{"compound": "the first transition state in the aqueous cleavage of the Si-Si bond of SiH(SiH3)2-SiH3 (a cluster model of silicon) by HF2⁻", "system": "2 further explicit waters, etchant at 1 mol/L, associative path; at this point: Si-F forms", "method": "ωB97M-V/SMD//B3LYP-D4", "Si-Si WBO (bond to leaving group)": 0.90, "IAO charge on the central Si atom [e]": 0.20, "leaving Si atom charge (IAO) [e]": 0.26, "WBI of the forming Si–F bond": 0.13}
{"compound": "first transition state in the aqueous cleavage of the Si-Si bond of Si(OH)2-Si on an edge of a ten-atom cage cut from silicon and capped with H, as on a (100) face (a cluster model of silicon) by F⁻ with NH4⁺", "system": "3 further explicit waters, etchant at 1 mol/L, its parts already together, associative path; at this point: Si-F forms", "method": "ωB97M-V/SMD//B3LYP-D4", "Si-Si WBO (bond to leaving group)": 0.84, "IAO charge on the central Si atom [e]": 1.19, "leaving Si atom charge (IAO) [e]": -0.06, "WBI of the forming Si–F bond": 0.20}
{"compound": "the intermediate in the aqueous oxidation of the Si-Si bond of Si(OH)3-SiH2CH3 (a cluster model of carbon-doped silicon) by H2O2", "system": "3 further explicit waters, etchant at 1 mol/L, multistep oxidation; at this point: adduct", "method": "ωB97M-V/SMD//B3LYP-D4", "Si-Si WBO (bond to leaving group)": 0.88, "IAO charge on the central Si atom [e]": 1.47, "leaving Si atom charge (IAO) [e]": 0.56}
{"compound": "second intermediate in the aqueous cleavage of the Si-Si bond of SiH3-SiH3 (a cluster model of silicon) by F⁻", "system": "1 further explicit water, etchant at 1 mol/L, associative path; at this point: with the bond broken and a new group on the center", "method": "ωB97M-V/SMD//B3LYP-D4", "Si-Si WBO (bond to leaving group)": 0.06, "IAO charge on the central Si atom [e]": 1.05, "leaving Si atom charge (IAO) [e]": -0.24, "Wiberg bond index (WBI) for the new Si-F bond": 0.56}
{"compound": "first intermediate of Si-Si bond rupture in the silicon model cluster SiF3-SiH2F by OH⁻ in water", "system": "3 further explicit waters, etchant at 1 mol/L, associative path; at this point: adduct", "method": "ωB97M-V/SMD//B3LYP-D4", "Si-Si WBO (bond to leaving group)": 0.85, "IAO charge on the central Si atom [e]": 1.64, "leaving Si atom charge (IAO) [e]": 0.76, "Wiberg bond index (WBI) for the new Si-O bond": 0.71}
{"compound": "TS3 structure for aqueous HF2⁻ cleavage of the Si-Si bond of the silicon cluster model SiF3-SiH2F", "system": "3 further explicit waters, etchant at 1 mol/L, associative path; at this point: Si-F forms and H transfer", "method": "ωB97M-V/SMD//B3LYP-D4", "Si-Si WBO (bond to leaving group)": 0.86, "IAO charge on the central Si atom [e]": 1.65, "leaving Si atom charge (IAO) [e]": 0.79, "WBI of the forming Si–F bond": 0.15}
{"compound": "transition state in the aqueous oxidation of the Si-Si bond of SiH2(SiH3)-SiH3 (a cluster model of silicon) by H2O2 with H3O⁺", "system": "3 further explicit waters, etchant at 1 mol/L, its parts already together, one-step oxidation; at this point: 2 Si-O bonds form, Si-Si breaks, O-O breaks and 2 H transfers", "method": "ωB97M-V/SMD//B3LYP-D4", "Si-Si WBO (bond to leaving group)": 0.82, "IAO charge on the central Si atom [e]": 0.17, "WBI of the forming Si–O bond": 0.12}